DFT results

formula & space group & case & method & distance from Sb to its nearest atom (at the core) [Å] & Löwdin charge of Sb (at the core) [e] & distance of its best site from the core's centre [Å] & excess Voronoi volume of its best site in the clean core [%] \\
\hline
Pt & Fm-3m & substitutional Sb (Pt site) at the 1/2⟨110⟩ dislocation of 60° character, dislocation with b = 1/2⟨110⟩ lying along ⟨110⟩ in the (111) slip plane, defect–image distance 8.3 Å along the line & DFT-PBEsol & 2.66 & 0.12 & 2.2 & 7.7 \\